First-principles data

rev-vdW-DF2 gives HfCl4 adsorbed on bare Ir(111) (coverage 0.98 per nm², intact) a shortest adsorbate–surface Hf–Ir distance of 2.56 Å.